cubic Ru-Al compound RuAl [No. 221], Si randomly substituted for Al, concentration 24% on the aluminum sublattice, 11.8 per 100 sites overall | PBEsol | d_min(Si–Si): 2.97 Å | closest Si···Al contact: 2.90 Å | closest Si···Ru contact: 2.45 Å | d_min(Al–Al): 2.88 Å | closest Al···Ru contact: 2.51 Å | d_min(Ru–Ru): 2.79 Å